{"formula": "ReMn2AlC(110) surface", "sg": "P4/mmm", "xc": "r2SCAN", "surface energy σ [J m-2]": 2.13}
{"formula": "Mn4CoIr", "sg": "P4/mmm", "xc": "r2SCAN", "calculated band gap E_g [eV]": 0.00}